Calculated properties

We ran transition-state theory on PBEsol with r2SCAN+rVV10's prefactor on an individual Mn adatom at the Ir(111) B-step with triangular microfacets (remark: the same calculation in r2SCAN+rVV10 missed its lab check on barriers) and found that its k_hop,down per path (T = 25 °C) is 95000 s⁻¹, its k_hop,down per path (T = 100 °C) is 2.9e+06 s⁻¹, its k_hop,down per path (T = 250 °C) is 1.5e+08 s⁻¹ and its k_hop,down per path (T = 400 °C) is 1.3e+09 s⁻¹.
When an individual Ta adatom at the Ru(0001) B-step with triangular microfacets is calculated with transition-state theory on PBEsol (remark: the same calculation in r2SCAN+rVV10 missed its lab check on barriers; the prefactor is assumed, and may be tenfold off), the k_hop,down per path (T = 25 °C) is 0.41 s⁻¹, the k_hop,down per path (T = 100 °C) is 150 s⁻¹, the k_hop,down per path (T = 250 °C) is 120000 s⁻¹ and the k_hop,down per path (T = 400 °C) is 5e+06 s⁻¹.
We ran transition-state theory on RPBE with PBEsol's prefactor on an individual Co adatom at the Ti(0001) B-step with triangular microfacets (remark: the same calculation in r2SCAN+rVV10 missed its lab check on barriers) and found that its k_hop,down per path (T = 25 °C) is 4.7e-11 s⁻¹, its k_hop,down per path (T = 100 °C) is 1.7e-06 s⁻¹, its k_hop,down per path (T = 250 °C) is 0.28 s⁻¹ and its k_hop,down per path (T = 400 °C) is 210 s⁻¹.
We ran transition-state theory on RPBE on a single Fe adatom at a close-packed step of fcc Co(100) (remark: the same calculation in r2SCAN+rVV10 missed its lab check on barriers) and found that its k_hop,down per path (T = 25 °C) is 4.2e-05 s⁻¹, its k_hop,down per path (T = 100 °C) is 0.11 s⁻¹, its k_hop,down per path (T = 250 °C) is 800 s⁻¹ and its k_hop,down per path (T = 400 °C) is 110000 s⁻¹.
When a single Co adatom at an A step (with a square microfacet) of Pt(111) is calculated with transition-state theory on RPBE with PBEsol's prefactor (remark: the same calculation in r2SCAN+rVV10 missed its lab check on barriers), the k_hop,down per path (T = 25 °C) is 900000 s⁻¹, the k_hop,down per path (T = 100 °C) is 1.8e+07 s⁻¹, the k_hop,down per path (T = 250 °C) is 5.8e+08 s⁻¹ and the k_hop,down per path (T = 400 °C) is 3.9e+09 s⁻¹.
When a single Mg atom adsorbed at an A-type, square-microfaceted step of Zn(0001) is calculated with transition-state theory on PBEsol with r2SCAN+rVV10's prefactor (remark: the same calculation in r2SCAN+rVV10 missed its lab check on barriers; only a scale, as the barrier is under 3 kT), the k_hop,down per path (T = 25 °C) is 3.8e+11 s⁻¹, the k_hop,down per path (T = 100 °C) is 5e+11 s⁻¹, the k_hop,down per path (T = 250 °C) is 6.7e+11 s⁻¹ and the k_hop,down per path (T = 400 °C) is 7.9e+11 s⁻¹.
We ran transition-state theory on PBEsol with r2SCAN+rVV10's prefactor on an individual Zr adatom at the Al(111) B-step with triangular microfacets (remark: the same calculation in r2SCAN+rVV10 missed its lab check on barriers; the search for paths was incomplete; a lower site may have been missed; the adatom is metastable, as it's lower once it enters or rearranges the surface; a saddle lies slightly off the traced path) and found that its k_hop,down per path (T = 25 °C) is 3.9e-05 s⁻¹, its k_hop,down per path (T = 100 °C) is 0.088 s⁻¹, its k_hop,down per path (T = 250 °C) is 600 s⁻¹ and its k_hop,down per path (T = 400 °C) is 79000 s⁻¹.
We ran transition-state theory on RPBE with PBEsol's prefactor on a single Nb atom adsorbed at an A-type, square-microfaceted step of Pd(111) (remark: the same calculation in r2SCAN+rVV10 missed its lab check on barriers; the adatom is metastable, as it's lower once it enters or rearranges the surface; the slab's magnetism may be an artefact) and found that its k_hop,down per path (T = 25 °C) is 1.1e-14 s⁻¹, its k_hop,down per path (T = 100 °C) is 2.2e-09 s⁻¹, its k_hop,down per path (T = 250 °C) is 0.0024 s⁻¹ and its k_hop,down per path (T = 400 °C) is 5.3 s⁻¹.